Crystal  Space group  Method  Result
cubic Y4TeSe3  #221  r2SCAN+rVV10  λ at the reflectance dip 410 nm; dip reflectance 6 %
orthorhombic WTaTi2  #74  r²SCAN  free-carrier plasma frequency 4.94 eV; rms electron group velocity at E_F 3.50 ×10⁵ m/s; product of resistivity and mean free path 7.60 ×10⁻¹⁶ Ω m²; smallest intraband plasma frequency 3.45 eV; highest plasma frequency ω_p in any direction 5.61 eV; ρλ product along the best axis 5.98 ×10⁻¹⁶ Ω m²
cubic Rh3YC  #221  r²SCAN  enthalpy of formation -0.55 eV/atom
triclinic Fe3Cu2P6TeO24  #1  HSE  theoretical direct gap E_g^dir 0.18 eV